Simulation summary

Q: What does ωB97M-V without VV10//ωB97X-D3(BJ) give for gaseous AlH3(NHMe2) (name: (dimethylamine)trihydridoaluminium)?
A: The permanent electric dipole moment is 5.40 D.